DFT results

Q: What does DFT-LDA give for a neutral Sn interstitial in Hf2ZrSnO8 (space group Fmm2) (24-atom cell, from the pure elements) (remark: doubtful: it includes the strain energy of another functional's geometry)?
A: The defect formation energy is 7.49 eV.